Calculated properties

r2SCAN+rVV10 predicts that a (0001)-cut slab of B4 (wurtzite, P63mc) GaN with 7 cationic layers and vacuum on both sides (2×2 periodicity with 3 × (OH⁻ on the positive-polarization face + H⁺ on the negative-polarization face), Al_Ga doping of 1 per 35 Å² cell in the outermost cation layer at the positive-polarization face) (remark: not checked against measurements) has a dopant-induced mean bond-vector change of cation layer 7 (layers counted from the polarization's positive face) of 0.00 Å.